Computed values

We ran r²SCAN on Si₃GeN₄SeO (space group P1) (P1-ordered, unlike-pair fraction 38%) (remark: doubtful: it includes the strain energy of another functional's geometry) and found that its energy relative to the P1 order with 46% unlike pairs is 5.420 meV/atom.